Simulation summary

Al2Ag2La (P4/nmm, No. 129), neutral vacancy on the Ag sublattice (5-fold site), 40-atom supercell, referenced to the pure elements by r2SCAN-L (remark: doubtful: it includes the strain energy of another functional's geometry) → E_f 0.75 eV
Zn2Pd2Ca (I4/mmm, No. 139), neutral vacancy on the Pd sublattice (4-fold site), 30-atom supercell, referenced to the pure elements by r2SCAN meta-GGA → E_f 1.64 eV
Ga3In2AsSb4 (Imm2, No. 44), neutral Ga on the In site (next to 2 As and 2 Sb), 30-atom supercell, referenced to the pure elements by HSE06 hybrid DFT (remark: doubtful: it includes the strain energy of another functional's geometry) → E_f -0.06 eV
RuLiF6 (P312, No. 149), neutral interstitial F, 24-atom supercell, referenced to the pure elements by SevenNet-l3i5 (machine-learned potential) → E_f 0.26 eV
Cu2Au4Sr3 (C2/m, No. 12), neutral interstitial O, 27-atom supercell, referenced to the pure elements by HSE06 hybrid DFT (remark: doubtful: it includes the strain energy of another functional's geometry) → E_f -2.53 eV
Ta3HfC4 (Cmmm, No. 65), neutral interstitial O, 32-atom supercell, referenced to the pure elements by r2SCAN meta-GGA → E_f 1.71 eV
Cd5S2Se3 (I-4m2, No. 119), neutral interstitial Cd, 30-atom supercell, referenced to the pure elements by PET-OMAD-S (machine-learned potential) → E_f 1.81 eV
GeSiO4 (Pc, No. 7), neutral vacancy on the O sublattice (site 4 of 4), 24-atom supercell, referenced to the pure elements by DFT-LDA (remark: doubtful: it includes the strain energy of another functional's geometry) → E_f 3.28 eV
HgCs2ClBr3 (Immm, No. 71), neutral vacancy on the Cs sublattice, 35-atom supercell, referenced to the pure elements by r2SCAN+SOC (remark: doubtful: it includes the strain energy of another functional's geometry) → E_f 4.91 eV
Al8Ca3Ba (P3m1, No. 156), neutral Ca on the Al site (site 2 of 4), 36-atom supercell, referenced to the pure elements by SG4 (remark: doubtful: it includes the strain energy of another functional's geometry) → E_f 0.75 eV
Al2GaInP4 (I-42m, No. 121), neutral Ga on the Al site, 40-atom supercell, referenced to the pure elements by HSE06 hybrid DFT (remark: doubtful: it includes the strain energy of another functional's geometry) → E_f 0.46 eV
Al4NiRu3 (I4/mmm, No. 139), neutral Ru on the Ni site, 32-atom supercell, referenced to the pure elements by DFT (PBEsol) → E_f 0.36 eV
YAgZrS4 (Imma), neutral Y vacancy, 28-atom cell, from the pure elements by PET-OMAD-S (machine-learned potential) → E_f 8.97 eV
InCu4Sb (F-43m, No. 216), neutral Cu on the In site, 24-atom supercell, referenced to the pure elements by DFT (PBEsol) (remark: doubtful) → E_f 0.14 eV
SnPb5SSe5 (P1, No. 1), neutral S on the Se site (site 3 of 5), 36-atom supercell, referenced to the pure elements by r2SCAN meta-GGA → E_f 0.01 eV
Hf2S3Se, neutral vacancy on the Hf sublattice (next to 3 S and 3 Se) in a sheet, 36-atom supercell, referenced to the pure elements by HSE06 hybrid DFT (remark: doubtful: it includes the strain energy of another functional's geometry) → E_f 8.70 eV
PtLa6Se3S2 (P-1, No. 2), neutral Pt on the La site (next to 2 Pt, 1 S and 3 Se), 36-atom supercell, referenced to the pure elements by DFT (PBEsol) → E_f 2.67 eV
Hg6SeTe5 (P2, No. 3), neutral Se on the Te site (site 2 of 3), 24-atom supercell, referenced to the pure elements by WC (remark: doubtful: it includes the strain energy of another functional's geometry) → E_f 0.06 eV
ZnAuLa2Si2 (P-6m2, No. 187), neutral vacancy on the Si sublattice (next to 3 Zn), 24-atom supercell, referenced to the pure elements by HSE06 hybrid DFT (remark: doubtful: it includes the strain energy of another functional's geometry) → E_f 2.50 eV
GaNiRuMg (F-43m, No. 216), neutral vacancy on the Ni sublattice, 32-atom supercell, referenced to the pure elements by OFR2 (remark: doubtful: it includes the strain energy of another functional's geometry) → E_f 1.15 eV
Sc3Co2Ga (P4/mmm), neutral Sc vacancy (13-fold site), 24-atom cell, from the pure elements by SevenNet-0 (machine-learned potential) → E_f 2.49 eV
LaSc2NO2 (P-3m1), neutral N vacancy, 24-atom cell, from the pure elements by r2SCAN meta-GGA → E_f 4.96 eV
ZnY6Te2 (P-62m, No. 189), neutral Zn on the Te site, 27-atom supercell, referenced to the pure elements by PET-OMat-S (machine-learned potential) → E_f 2.37 eV
ZnNi6Ti (P4/mmm, No. 123), neutral vacancy on the Zn sublattice, 32-atom supercell, referenced to the pure elements by r2SCAN+rVV10 (remark: doubtful: it includes the strain energy of another functional's geometry) → E_f 2.54 eV